DFT results

| crystal | space group | functional | result | experiment |
|---|---|---|---|---|
| tetragonal Y₅Cu₂In | I4/mcm | DFT-r2SCAN | Cu local moment 0.04 μB; In local moment 0.05 μB | - |
| monoclinic BaCu₂RhF₈ | C2/m | r²SCAN+U | Cu local moment 0.41 μB | - |
| rhombohedral GdAlCO | R3̄m | DFT-r2SCAN | C local moment -0.04 μB | - |
| CrF3 | C2/m | r²SCAN+U+rVV10 | Cr local moment 2.42 μB | CrF3 (R-3c): ordered moment 3 μB (for Cr, 4.2 K) |
| FePt8Zn2 | C2/m | DFT-r2SCAN | Fe local moment 3.49 μB | - |
| tetragonal CrFe₂Rh₉ | P4/mmm | DFT-r2SCAN | Cr local moment -2.59 μB; Fe local moment 3.36 μB | - |
| orthorhombic Na₂NiPdF₈ | Cmmm | r²SCAN+U | Ni local moment 1.71 μB | - |
| YbRh2Si2 | I4/mmm | DFT-r2SCAN | Yb local moment 0.25 μB | - |
| monoclinic Tl₃NpBr₆ | P2₁/c | r²SCAN+U | Np local moment 3.77 μB | - |
| orthorhombic Na₂PuCl₅ | Cmcm | r²SCAN+rVV10 | Pu local moment 4.67 μB | - |
| tetragonal Ti₂CrCoRh₂Al₂ | P4̄m2 | DFT-r2SCAN | Ti local moment -0.10 μB; Cr local moment 2.60 μB; Co local moment -1.51 μB | - |
| Ra2CeUO6 | Fm-3m | r²SCAN+U | Ce local moment 0.94 μB; U local moment -0.90 μB | - |